Compound, System, Theory, Ti 3d character of the vertically ionized orbital [%], Br 4p character of the vertically ionized orbital [%], Portion of the vertically ionised orbital falling outside the shells occupied in the free atoms [%], RMS radius of the orbital vacated by vertical ionization [Å]
gaseous TiOBr, name: bromooxotitanium, ωB97M-V//ωB97X-D3(BJ), 88, 4, 6, 1.1